* Ca9MnO8(AsO4)2 (R-3m, rhombohedral): the spin-polarised Bethe-Salpeter equation (on G0W0's levels from HSE06) lowest d–d excitation energy from the Bethe–Salpeter equation 2.74 eV